Simulation summary

formula  case  method  remark  ¹⁷O quadrupolar coupling constant C_Q [MHz]
glassy InGaZnO4  O atom (bonded to 1 In, 1 Ga and 1 Zn; 2.73 Å from the defect) at an O vacancy holding two H (charge +2; as one H on metal and a hydroxyl; the missing O was bonded to 3 In and 1 Zn; nearest metals In at 1.8 Å, Zn at 2.0 Å, In at 2.4 Å, In at 2.6 Å and Ga at 3.5 Å)  HSE06 on r2SCAN geometries  such values missed their lab check; a learned potential made the glass; includes a lasting rearrangement of the glass  4.57